## gas-phase reaction TiF(NMe2)3 → TiF(NMe2)2 + NMe2
a collision-limit estimate on PBE0-D3(BJ) results
remark: not checked against measurements
upper-bound log10 k(p→∞) at 200 °C, with k in s⁻¹: -13.9
upper-bound log10 k(p→∞) at 300 °C, with k in s⁻¹: -7.9
upper-bound log10 k(p→∞) at 400 °C, with k in s⁻¹: -3.7

## gas-phase reaction [InEtCl2]2 → 2 InEtCl2
a collision-limit estimate on r2SCAN-D4//PBE0-D3(BJ) results
remark: not checked against measurements
upper-bound log10 k(p→∞) at 200 °C, with k in s⁻¹: 4.6
upper-bound log10 k(p→∞) at 300 °C, with k in s⁻¹: 7.3
upper-bound log10 k(p→∞) at 400 °C, with k in s⁻¹: 9.2

## the gas-phase reaction TaH3 → TaH2 + H
a collision-limit estimate on r2SCAN-D4//PBE0-D3(BJ) results
remark: not checked against measurements; spin-orbit coupling is treated only roughly
upper-bound log10 k(p→∞) at 200 °C, with k in s⁻¹: -17.3
upper-bound log10 k(p→∞) at 300 °C, with k in s⁻¹: -11.4
upper-bound log10 k(p→∞) at 400 °C, with k in s⁻¹: -7.3

## gas-phase reaction [Nb(OH)5]2 → 2 Nb(OH)5
a collision-limit estimate on ωB97M(2)//PBE0-D3(BJ) results
remark: not checked against measurements
upper-bound log10 k(p→∞) at 200 °C, with k in s⁻¹: 5.8
upper-bound log10 k(p→∞) at 300 °C, with k in s⁻¹: 8.5
upper-bound log10 k(p→∞) at 400 °C, with k in s⁻¹: 10.5

## gas-phase reaction SeMeI → SeMe + I
a collision-limit estimate on ωB97M-V//PBE0-D3(BJ) results
remark: not checked against measurements; spin-orbit coupling is treated only roughly
upper-bound log10 k(p→∞) at 200 °C, with k in s⁻¹: -1.8
upper-bound log10 k(p→∞) at 300 °C, with k in s⁻¹: 1.2
upper-bound log10 k(p→∞) at 400 °C, with k in s⁻¹: 3.3

## gas-phase reaction Mg(NH2)2 → Mg(NH2) + NH2
a collision-limit estimate on CCSD(T)//PBE0-D3(BJ) results
remark: not checked against measurements
upper-bound log10 k(p→∞) at 200 °C, with k in s⁻¹: -21.1
upper-bound log10 k(p→∞) at 300 °C, with k in s⁻¹: -14.4
upper-bound log10 k(p→∞) at 400 °C, with k in s⁻¹: -9.7

## gas-phase reaction Zn(nBu)Cl → ZnCl + nBu
a collision-limit estimate on r2SCAN-D4//PBE0-D3(BJ) results
remark: not checked against measurements
upper-bound log10 k(p→∞) at 200 °C, with k in s⁻¹: -11.3
upper-bound log10 k(p→∞) at 300 °C, with k in s⁻¹: -6.1
upper-bound log10 k(p→∞) at 400 °C, with k in s⁻¹: -2.4

## gas-phase reaction GaMe → Ga + Me
a collision-limit estimate on r2SCAN-D4//PBE0-D3(BJ) results
remark: not checked against measurements
upper-bound log10 k(p→∞) at 200 °C, with k in s⁻¹: -11.1
upper-bound log10 k(p→∞) at 300 °C, with k in s⁻¹: -6.4
upper-bound log10 k(p→∞) at 400 °C, with k in s⁻¹: -3.1

## gas-phase reaction PtCl2(PMe3)2 → PtCl(PMe3)2 + Cl
a collision-limit estimate on r2SCAN-D4//PBE0-D3(BJ) results
remark: not checked against measurements
upper-bound log10 k(p→∞) at 200 °C, with k in s⁻¹: -24.2
upper-bound log10 k(p→∞) at 300 °C, with k in s⁻¹: -17.0
upper-bound log10 k(p→∞) at 400 °C, with k in s⁻¹: -11.8

## the gas-phase reaction BH3 → BH2 + H
a collision-limit estimate on CCSD(T)//PBE0-D3(BJ) results
remark: not checked against measurements
upper-bound log10 k(p→∞) at 200 °C, with k in s⁻¹: -31.5
upper-bound log10 k(p→∞) at 300 °C, with k in s⁻¹: -23.0
upper-bound log10 k(p→∞) at 400 °C, with k in s⁻¹: -17.0

## the gas-phase reaction Hf(iPr)4 → Hf(iPr)3 + iPr
a collision-limit estimate on r2SCAN-D4//PBE0-D3(BJ) results
remark: not checked against measurements
upper-bound log10 k(p→∞) at 200 °C, with k in s⁻¹: -9.6
upper-bound log10 k(p→∞) at 300 °C, with k in s⁻¹: -4.4
upper-bound log10 k(p→∞) at 400 °C, with k in s⁻¹: -0.7

## gas-phase reaction AsH2(CF3) → AsH2 + CF3
a collision-limit estimate on ωB97M(2)//PBE0-D3(BJ) results
remark: not checked against measurements
upper-bound log10 k(p→∞) at 200 °C, with k in s⁻¹: -11.6
upper-bound log10 k(p→∞) at 300 °C, with k in s⁻¹: -6.4
upper-bound log10 k(p→∞) at 400 °C, with k in s⁻¹: -2.8

## gas-phase reaction Pd(dmp)2 → Pd(dmp) + dmp, dmp: 3-dimethylaminopropyl
a collision-limit estimate on ωB97M(2)//PBE0-D3(BJ) results
remark: not checked against measurements
upper-bound log10 k(p→∞) at 200 °C, with k in s⁻¹: -17.2
upper-bound log10 k(p→∞) at 300 °C, with k in s⁻¹: -10.2
upper-bound log10 k(p→∞) at 400 °C, with k in s⁻¹: -5.3

## gas-phase reaction [Al(vinyl)3]2 → 2 Al(vinyl)3
a collision-limit estimate on r2SCAN-D4//PBE0-D3(BJ) results
remark: not checked against measurements
upper-bound log10 k(p→∞) at 200 °C, with k in s⁻¹: 6.0
upper-bound log10 k(p→∞) at 300 °C, with k in s⁻¹: 8.1
upper-bound log10 k(p→∞) at 400 °C, with k in s⁻¹: 9.6

## gas-phase reaction RhCp(CO)(N2) → RhCp(N2) + CO
a collision-limit estimate on PBE0-D3(BJ) results
remark: not checked against measurements
upper-bound log10 k(p→∞) at 200 °C, with k in s⁻¹: -5.7
upper-bound log10 k(p→∞) at 300 °C, with k in s⁻¹: -1.4
upper-bound log10 k(p→∞) at 400 °C, with k in s⁻¹: 1.6

## the gas-phase reaction SnCpCl3 → SnCl3 + Cp
a collision-limit estimate on PBE0-D3(BJ) results
remark: not checked against measurements
upper-bound log10 k(p→∞) at 200 °C, with k in s⁻¹: -3.4
upper-bound log10 k(p→∞) at 300 °C, with k in s⁻¹: 0.6
upper-bound log10 k(p→∞) at 400 °C, with k in s⁻¹: 3.5

## gas-phase reaction NH2Br → NH2 + Br
a collision-limit estimate on CCSD(T)//PBE0-D3(BJ) results
remark: not checked against measurements
upper-bound log10 k(p→∞) at 200 °C, with k in s⁻¹: -6.8
upper-bound log10 k(p→∞) at 300 °C, with k in s⁻¹: -2.8
upper-bound log10 k(p→∞) at 400 °C, with k in s⁻¹: 0.0

## gas-phase reaction W(CO)5(PH3) → W(CO)4(PH3) + CO
a collision-limit estimate on r2SCAN-D4//PBE0-D3(BJ) results
remark: not checked against measurements
upper-bound log10 k(p→∞) at 200 °C, with k in s⁻¹: -3.6
upper-bound log10 k(p→∞) at 300 °C, with k in s⁻¹: 0.3
upper-bound log10 k(p→∞) at 400 °C, with k in s⁻¹: 3.1

## gas-phase reaction GeF2Cl2 → GeF2Cl + Cl
a collision-limit estimate on ωB97M(2)//PBE0-D3(BJ) results
remark: not checked against measurements
upper-bound log10 k(p→∞) at 200 °C, with k in s⁻¹: -25.3
upper-bound log10 k(p→∞) at 300 °C, with k in s⁻¹: -17.8
upper-bound log10 k(p→∞) at 400 °C, with k in s⁻¹: -12.6

## gas-phase reaction AsCl2(NMe2) → AsCl2 + NMe2
a collision-limit estimate on CCSD(T)//PBE0-D3(BJ) results
remark: not checked against measurements
upper-bound log10 k(p→∞) at 200 °C, with k in s⁻¹: -8.8
upper-bound log10 k(p→∞) at 300 °C, with k in s⁻¹: -4.0
upper-bound log10 k(p→∞) at 400 °C, with k in s⁻¹: -0.5

## gas-phase reaction PFCl2 → PCl2 + F
a collision-limit estimate on PBE0-D3(BJ) results
remark: not checked against measurements
upper-bound log10 k(p→∞) at 200 °C, with k in s⁻¹: -34.6
upper-bound log10 k(p→∞) at 300 °C, with k in s⁻¹: -25.6
upper-bound log10 k(p→∞) at 400 °C, with k in s⁻¹: -19.2

## gas-phase reaction Sn(iPr)4 → Sn(iPr)3 + iPr
a collision-limit estimate on CCSD(T)//PBE0-D3(BJ) results
remark: not checked against measurements
upper-bound log10 k(p→∞) at 200 °C, with k in s⁻¹: -8.2
upper-bound log10 k(p→∞) at 300 °C, with k in s⁻¹: -3.1
upper-bound log10 k(p→∞) at 400 °C, with k in s⁻¹: 0.4

## the gas-phase reaction Zr(NMe2)4(py) → Zr(NMe2)4 + pyridine, py: pyridine
a collision-limit estimate on ωB97M-V//PBE0-D3(BJ) results
remark: not checked against measurements
upper-bound log10 k(p→∞) at 200 °C, with k in s⁻¹: 12.6

## the gas-phase reaction GaCpCl2 → GaCl2 + Cp
a collision-limit estimate on r2SCAN-D4//PBE0-D3(BJ) results
remark: not checked against measurements
upper-bound log10 k(p→∞) at 200 °C, with k in s⁻¹: -7.4
upper-bound log10 k(p→∞) at 300 °C, with k in s⁻¹: -2.6
upper-bound log10 k(p→∞) at 400 °C, with k in s⁻¹: 0.7